[DFT (PBEsol)] rhombohedral ZnB₂CrO₆ (R3̄, no. 148), neutral Cr-site vacancy (V(Cr)), 40-site supercell: density of states within about 0.4 eV of the Fermi level = 0.318 states/eV per atom, spin polarisation near the Fermi level = 77.35 %, net spin moment of the cell = 2 μB, largest spin moment on one atom = 1.090 μB
[HSEsol] rhombohedral ordered In₀.₅Ga₀.₅S₀.₂₅Te₀.₇₅ (R3m, no. 160), neutral Te-site vacancy (V(Te)) (next to 6 In), 32-site supercell: density of states within about 0.4 eV of the Fermi level = 0.290 states/eV per atom
[DFT (PBEsol)] gamma-TiAl (P4/mmm): density of states within about 0.4 eV of the Fermi level = 0.894 states/eV per atom
[hybrid DFT (HSE06)] Ta₂GaC MAX phase, substitutional Hg on the Ga site (Hg(Ga)), substituted fraction x = 1/8: density of states within about 0.4 eV of the Fermi level = 0.298 states/eV per atom
[DFT (PBEsol)] YPt2Ge (P63/mmc), Al substituting for Pt, 1 in 16: density of states within about 0.4 eV of the Fermi level = 0.395 states/eV per atom
[r2SCAN+SOC] A15 Mo₃Ir, substitutional Zn on the Ir site (Zn(Ir)), substituted fraction x = 1/8: density of states within about 0.4 eV of the Fermi level = 0.960 states/eV per atom
[hybrid DFT (HSE06)] orthorhombic Sc₆Ru₅Co (Immm, no. 71): density of states within about 0.4 eV of the Fermi level = 0.491 states/eV per atom
[optB88-vdW] trigonal Sc₃PtZn₃Si₂ (P31m, no. 157), neutral Xe interstitial (Xeᵢ), 27-site supercell: density of states within about 0.4 eV of the Fermi level = 0.390 states/eV per atom
[DFT (LDA)] orthorhombic CuCoGaO₄ (Imma, no. 74), substitutional Ni on the Co site (Ni(Co)), substituted fraction x = 1/4 (remark: not the ground state): density of states within about 0.4 eV of the Fermi level = 0.739 states/eV per atom, spin polarisation near the Fermi level = -17.35 %, net spin moment of the cell = 10.69 μB, largest spin moment on one atom = 2.572 μB
[HSE12s] Co8FeRu5Ni2 (I-42m): density of states within about 0.4 eV of the Fermi level = 0.350 states/eV per atom, spin polarisation near the Fermi level = -23.10 %, largest spin moment on one atom = 3.492 μB
[hybrid DFT (HSE06)] tetragonal YCu₄Al₂ (I4/mmm, no. 139): density of states within about 0.4 eV of the Fermi level = 0.305 states/eV per atom
[rev-vdW-DF2] tetragonal ordered NbNiGe₀.₅Si₀.₅ (P4mm, no. 99): density of states within about 0.4 eV of the Fermi level = 0.702 states/eV per atom
[SCAN+rVV10] cubic HfFe₄Al (F4̄3m, no. 216), neutral Hf-site vacancy (V(Hf)), 24-site supercell: density of states within about 0.4 eV of the Fermi level = 0.732 states/eV per atom, spin polarisation near the Fermi level = -19.25 %, net spin moment of the cell = 30.03 μB, largest spin moment on one atom = 2.064 μB
[DFT (LDA)] tetragonal RuIr₂Co (I4̄m2, no. 119): density of states within about 0.4 eV of the Fermi level = 1.264 states/eV per atom
[DFT (r2SCAN)] Ti₂ZnN MAX phase, substitutional Mo on the Zn site (Mo(Zn)), substituted fraction x = 1/8: density of states within about 0.4 eV of the Fermi level = 0.590 states/eV per atom
[DFT (PBEsol)] tetragonal Y₂PdAg (P4/mmm, no. 123), neutral Pd-site vacancy (V(Pd)), 32-site supercell: density of states within about 0.4 eV of the Fermi level = 0.778 states/eV per atom
[hybrid DFT (HSE06)] orthorhombic WV₂IrO₈ (Imm2, no. 44), substitutional Mo on the vanadium site (Mo(V)) (site 2 of 2), substituted fraction x = 1/6: density of states within about 0.4 eV of the Fermi level = 0.001 states/eV per atom, net spin moment of the cell = 8 μB, largest spin moment on one atom = 1.643 μB
[hybrid DFT (HSE06)] TiAl3-type Pd₃In, substitutional Lu on the Pd site (Lu(Pd)) (site 1 of 2), 6.67% Lu-doped: density of states within about 0.4 eV of the Fermi level = 0.274 states/eV per atom
[optPBE-vdW] WMo15 (Cmmm): density of states within about 0.4 eV of the Fermi level = 0.673 states/eV per atom
[DFT (r2SCAN)] monoclinic Zr₂AuAl₂ (C2/m, no. 12), substitutional Ga on the Au site (Ga(Au)), substituted fraction x = 1/6: density of states within about 0.4 eV of the Fermi level = 0.547 states/eV per atom
[DFT (r2SCAN)] rhombohedral Y₈Pt₃PSe₄ (R3̄m, no. 166): density of states within about 0.4 eV of the Fermi level = 0.620 states/eV per atom
[hybrid DFT (HSE06)] Ca2HfPt4Ga3 (P-4m2), neutral Pt vacancy (site 1 of 3), 30-atom cell: density of states within about 0.4 eV of the Fermi level = 0.435 states/eV per atom
[r2SCAN-L] tetragonal Be₁₂Au (I4/mmm, no. 139), substitutional Cd on the Au site (Cd(Au)), substituted fraction x = 1/4: density of states within about 0.4 eV of the Fermi level = 0.255 states/eV per atom
[DFT (PBEsol)] tetragonal Pd₈Sn (I4/mmm, no. 139): density of states within about 0.4 eV of the Fermi level = 1.004 states/eV per atom